Measurements on unstrained HgS (P3121) find a band gap of 2.1 eV (red form). CAM-B3LYP predicts that HgS (space group P63mc, no. 186) (at the lattice parameters of HgSe) has a calculated minimum vertical band gap of 2.549 eV.